ZrO₂(-111) (monoclinic, hydroxylated, bridging OH at 4.5 nm⁻²), surface Zr atom (bonded to 6 O, and to O of the adsorbate; 1.5 Å below the adsorbate-free surface's top heavy atom; one of 2 alike) beside intact adsorbed RuO4, adsorbed at an areal density of 0.75/nm² by r²SCAN on r²SCAN+rVV10 geometries (remark: a bond of the surface opens) -> ground-state Bader charge of Zr 2.66 e, atoms-in-molecules (AIM) charge on Zr with the core vacancy present and its charge counted 2.71 e, peak-to-peak variation of the initial-state zirconium 3d5/2 shift among like atoms 0.15 eV
HfZrO₄ (Pc), pair made of a C-for-O substitution and a N-for-O substitution, orthorhombic (polar), alternating (001) atomic layers of Hf and Zr, defect charge +1, site 1 bond lengths O–Hf 2.12–2.24 Å (×2) and O–Zr 2.15–2.26 Å (×2), site 2 bond lengths O–Hf 2.13–2.25 Å (×2) and O–Zr 2.13–2.26 Å (×2) by r²SCAN -> Zr Bader charge averaged over 2 atoms located 2.1 Å from the center of the defect 2.50 e, O Bader charge (one atom, 2.6 Å from the defect center) -1.32 e, O Bader charge averaged over 2 atoms located 2.8 Å from the center of the defect -1.31 e, O Bader charge (one atom, 2.9 Å from the defect center) -1.35 e, Hf Bader charge (one atom, 3.0 Å from the defect center) 2.67 e, O Bader charge (one atom, 3.0 Å from the defect center) -1.32 e
bare amorphous InGaZnO4, Zr atom (bonded to 4 N, and to 2 O of the surface) of intact adsorbed Zr(NMe2)4, coverage 0.86 per nm² by r²SCAN on r²SCAN+rVV10 geometries (remark: one small patch, and a learned potential made the glass; partly dissociated, with a bond stretched by over 18%) -> ground-state Bader charge of Zr 2.53 e, atoms-in-molecules (AIM) charge on Zr with the core vacancy present and its charge counted 2.46 e, Bader electrons gained by the adsorbate upon core-hole creation (overestimates the charge transfer) 0.39
orthorhombic Hf₀.₅Zr₀.₅O₂ slab between the (111) surfaces of two TiN electrodes, with a further 5.6 O atoms per square nanometre, Zr atom (bonded to 7 O at 2.04 to 2.38 Å; 5.4 Å into the orthorhombic Hf0.5Zr0.5O2 from the electrode's outer plane that the polarization points towards) in a stack by r²SCAN (remark: one small model of the interface; the oxide has a head-to-head domain wall) -> ground-state Bader charge of Zr 2.47 e
Au (Fm-3m), Zr on Au's site at the intrinsic stacking fault on (111) by r²SCAN (VASP) -> net atomic charge of Zr from Bader analysis, site nearest the fault plane 1.9 e, distance from Zr on the site closest to the fault plane to its nearest Au neighbor 2.906 Å, distance of the Zr atom from its nominal position when occupying the site nearest the fault plane 0.01 Å, Bader charge of Zr far from the fault 1.9 e, shortest Zr–Au bond length far from the fault 2.905 Å, off-site shift Δr(Zr) at a site remote from the fault 0.00 Å
monoclinic HfO2 (P21/c), Zr on Hf's site next to interstitial H, charge -1, atom: Zr with 1 H at 1.98 Å and 7 O at 2.07 to 2.35 Å, part of the defect by r²SCAN -> ground-state Bader charge of Zr 2.58 e
H_fcc/Ru(0001) at θ_H = 1, Zr atom (bonded to 4 N, and to 3 Ru of the surface) of intact adsorbed Zr(NMe2)4, adsorbed at an areal density of 0.99/nm² by r²SCAN on r²SCAN+rVV10 geometries (remark: partly dissociated, with a bond stretched by over 18%; a bond of the surface opens) -> ground-state Bader charge of Zr 2.27 e, atoms-in-molecules (AIM) charge on Zr with the core vacancy present and its charge counted 2.01 e, Bader electrons gained by the adsorbate upon core-hole creation (overestimates the charge transfer) 0.91
orthorhombic Hf₀.₅Zr₀.₅O₂ sandwiched between W(001) electrodes with 6.0 additional O atoms/nm², Zr atom (bonded to 7 O at 2.04 to 2.33 Å; 3.1 Å into the orthorhombic Hf0.5Zr0.5O2 from the electrode's outer plane that the polarization points towards) in a stack by r²SCAN (remark: one small model of the interface; the stack has a lower, rebuilt form) -> ground-state Bader charge of Zr 2.65 e, number of electrons gained by the core-ionized atom in bands within ~1 eV of EF 0.63